| compound | space group | theory | result |
|---|---|---|---|
| monoclinic MgSSe3Zn3 | No. 8 | DFT (LDA) | calculated band gap 1.4 eV |
| hexagonal Ag2K | No. 194 | PET-MAD-S 1.6 (machine-learned potential) | formation energy 0.0 eV/atom |